Simulation summary

Task: estimate the EV93 result for HgIn4P4Se (space group R3m) (cell parameters taken from HgIn4P4S).
Answer: electron effective mass m* 0.09 m_0